Calculated properties

With DFT (r2SCAN), we obtain for orthorhombic Ca5 F16 Ti3 (space group F222, No. 22) a calculated VBM–CBM gap of 1.85 eV.